Ba$_3$RuN$_3$ (0001) surface (P6$_3$/m), 5.5 Å thick film by HSE → calculated E$_{gap}$ 0.0 eV
BaPtPdAl2 (Cmme) by HISS → DOS within ~0.4 eV of E$_F$ 0.469 states/eV per atom
HfMnO4 (P2/c) by r2SCANh (remark: not the ground state) → calculated widest gap in the density of states around E$_F$ 2.146 eV, calculated energy separation between the highest filled and lowest empty states 2.146 eV, largest atomic spin magnetic moment 2.858 Bohr magnetons
Hf$_2$Co$_6$B (111) surface (Fm$\bar{3}$m), 8.6 Å thick film by PBEsol+DMFT → largest persistent d-electron local moment in the paramagnet 0.517 Bohr magnetons, maximum equal-time d-shell moment 1.486 Bohr magnetons, mass enhancement m*/m 1.804
Sr$_4$NiPt$_{11}$Ga$_{16}$ (I4mm) by r2SCAN+rVV10 → DOS within ~0.4 eV of E$_F$ 0.397 states/eV per atom
copper indium sulfide (R3m), neutral S monovacancy (next to 3 Cu and 1 In), 28 atoms/cell by HSE12s → calculated widest gap in the density of states around E$_F$ 1.265 eV, calculated energy separation between the highest filled and lowest empty states 1.265 eV [lab value: undoped CuInS2 (chalcopyrite, I-42d): band gap = 1.53 eV (300 K)]
Ga3P2As (C2/m), Sb substituting for As, 1 in 6 by DD-RSH-CAM → calculated widest gap in the density of states around E$_F$ 0.968 eV, calculated energy separation between the highest filled and lowest empty states 0.968 eV
MnFe$_3$Ni (110) surface (I4mm), 5.9 Å thick film by PBEsol+DMFT → calculated E$_{gap}$ 0.0 eV